DFT results

When a neutral Se atom on Ge's site in H-covered Ge(001)-2×1 (1.28 nm² cell) is calculated with HSE06-D3(BJ)//r2SCAN+rVV10 (remark: r2SCAN+rVV10 missed its lab check; its electronic state is in doubt), the segregation energy from the ninth atomic layer to the top atomic layer, with that site's H gone to the gas as ½ H2 (negative if favourable) is -1.32 eV.